First-principles data

When cubic LaSe(100)/monoclinic HgCdO2(11-1) is calculated with r²SCAN+rVV10 (remark: this method failed a lab check: work of separation), the work of separation is 2.64 J/m².
We ran HSE on alpha-Ga4GeO8 and found that its calculated band gap is 4.2 eV.
When cubic GaP(100) on a rock-salt TmN(100) substrate is calculated with r²SCAN+rVV10 with HSE06 band edges (remark: 4f levels left out), the valence offset (film less substrate) is 0.516 eV and the conduction offset (film less substrate) is 1.79 eV.
We ran r²SCAN+rVV10 with HSE06 band edges on antifluorite Li2O(111) on a cubic Si(100) substrate and found that its valence offset (film less substrate) is -3.71 eV and its conduction offset (film less substrate) is 1.84 eV.
We ran r²SCAN with HSE06 band edges on the Yb3Ge5/GaAs(001) contact (remark: this method failed a lab check: a barrier's change between two contacts on one III–V crystal; this method failed a lab check: a barrier's change between two nitrides or other such compounds on Si or Ge) and found that its electron barrier is 0.214 eV and its hole barrier is 1.01 eV.
We ran r²SCAN on Ti8N5 [#115] and found that its magnetic moment is 0.0 μB per atom.
We ran r²SCAN+rVV10 with HSE06 band edges on hexagonal Na3Sb(0001) contacted by fcc Au(100), coincidence cell 3 (remark: this method failed a lab check: a barrier's change between two metals on one substrate) and found that its electron barrier is 0.233 eV and its hole barrier is 0.655 eV.
We ran r²SCAN with HSE06 band edges on Cr deposited on HfSiO4 (remark: a learned potential made the glass; doubtful) and found that its hole barrier is 4.62 eV.
Experiment gives Cr on Si a Schottky barrier for electrons of 0.61 eV (thick diode, I-V) and a Schottky barrier for holes of 0.5 eV (thick diode, I-V). We ran r²SCAN with HSE06 band edges on Cr on Si(001) and found that its electron barrier is 0.491 eV and its hole barrier is 0.628 eV.
We ran HSE06+SOC on the junction between Hg0.5Zn0.1875Mg0.3125Se and Mg0.8125Zn0.1875Se grown on InP(001) and found that its electron barrier from the first layer into the second is 1.32 eV, its hole barrier from the first layer into the second is 0.737 eV, its calculated first layer's gap is 1.16 eV and its calculated second layer's gap is 3.22 eV.
We ran r²SCAN+rVV10 with HSE06 band edges on cubic MgSe2(110) on a cubic RbI(110) substrate and found that its valence offset (film less substrate) is 1.28 eV and its conduction offset (film less substrate) is -0.655 eV.
We ran r²SCAN+rVV10 on tetragonal Sr4As2O(001)/cubic SiC2N4(100) and found that its work of separation is 0.604 J/m², its shortest distance across is 2.44 Å and its interface dipole is -2.64 eV.
We ran HSE06+SOC on the junction between Si and Ge0.3125Si0.6875 grown on Si0.25Ge0.75(001) and found that its electron barrier from the first layer into the second is 0.251 eV, its hole barrier from the first layer into the second is -0.148 eV, its calculated first layer's gap is 0.627 eV and its calculated second layer's gap is 0.730 eV.
When bcc Li(111)/C40 TaGe2(0001) is calculated with r²SCAN+rVV10, the work of separation is 2.19 J/m², the shortest distance across is 2.47 Å and the contact potential is -1.60 eV.
When Hf2C [#136] is calculated with r²SCAN, the formation energy is -0.7 eV per atom.
When MnCo3Ge2 [#164] is calculated with r²SCAN, the smallest cell that fits InP(001) within 2% is 227 Å² and the strain at the best simple match to InP(001) is 3.9 %.
We ran HSE06+SOC on Si0.28125Ge0.71875/Ge on Ge(110) and found that its electron barrier from the first layer into the second is 0.0273 eV, its hole barrier from the first layer into the second is -0.189 eV, its calculated first layer's gap is 0.878 eV and its calculated second layer's gap is 0.716 eV.
We ran HSE06+SOC on the junction between Ge0.40625Si0.59375 and Ge0.09375Si0.90625 grown on Ge0.09375Si0.90625(001) and found that its electron barrier from the first layer into the second is -0.123 eV, its hole barrier from the first layer into the second is 0.327 eV, its calculated first layer's gap is 0.876 eV and its calculated second layer's gap is 1.08 eV.
When anti-Ruddlesden–Popper Ca4Bi2O(001)/TiO2(100) [P42/mnm] is calculated with r²SCAN+rVV10, the work of separation is 0.976 J/m², the shortest distance across is 2.26 Å and the interface dipole is -1.23 eV.
When cubic SnTe(100) on a tetragonal Sr2ZnN2(001) substrate is calculated with r²SCAN+rVV10 with HSE06 band edges, the valence offset (film less substrate) is 0.350 eV and the conduction offset (film less substrate) is -1.02 eV.
We ran r²SCAN+U on NiGeTeO6 [P312] and found that its density is 6.18 g/cm³ and its energy above competing phases is 19 meV/atom.
We ran r²SCAN+rVV10 on cubic Li2Se(110)/stannite Cu2CdGeTe4(001) and found that its work of separation is 0.486 J/m², its shortest distance across is 2.40 Å and its interface dipole is -0.648 eV.
We ran r²SCAN+rVV10 with HSE06 band edges on orthorhombic Mg2SiO4(100) contacted by cubic HfN(100) (remark: this method failed a lab check: a barrier's change between two metals on one substrate) and found that its electron barrier is 1.69 eV and its hole barrier is 5.09 eV.
We ran r²SCAN+rVV10 with HSE06 band edges on Pnma Sb2S3(100) on Pnma SrTa2O6(001) and found that its valence offset (film less substrate) is 2.00 eV and its conduction offset (film less substrate) is -1.02 eV.